TaIrO$_4$ (Pmn2$_1$, #31); DFT-PBEsol; average volume per atom 11.3 Å³/atom
Mo$_2$Sn$_3$Se$_{10}$ (C2/m, #12); rev-vdW-DF2; average volume per atom 24.0 Å³/atom
Ru$_3$NiGa$_4$ (R$\bar{3}$m, #166); DFT-PBEsol; average volume per atom 13.1 Å³/atom
HgZnSe$_2$ (Cm, #8); DFT-PBEsol (remark: doubtful: it relaxed to a cell whose proportions differ from the given one's by over 8%); average volume per atom 25.6 Å³/atom